Calculated properties

crystal	system	functional	remark	result
Br-substituted ZnTe (F-43m, 1.56% Br occupancy on the Te site, 2.8×10²⁰ cm⁻³)	neutral dopants in a periodic supercell, lattice constants fixed at the undoped r2SCAN+rVV10 values, without SOC	r2SCAN	not checked against measurements	Ec(L) − E_CBM in the undoped host 0.355 eV; shift of the L-point conduction band valley relative to EC after doping 0.104 eV
alpha-cristobalite SiO2 (101) surface carrying 4.9 × 10¹⁴ single silanols/cm²	band of the symmetric Si-C stretch of CH3 bonded to Si (mixed with the symmetric Si-O stretch of O bonded to two Si; one mode per cell) at the reacting site before the step O-SiMe3* + AlMe2(OiPr) → O-AlMe(OiPr)* + SiMe4 (earlier: SiMe3(NMe2) binds at O-H and loses NMe2 as HNMe2), 1.6 nm² supercell	rev-vdW-DF2	such values missed their lab check in r2SCAN+rVV10; less sure, as it couples to atoms that were held	harmonic frequency 579 cm^-1